{"compound": "Cs2AgF4", "space_group": "Cmce", "method": "LAK", "spin moment of Ag [μB]": 0.57}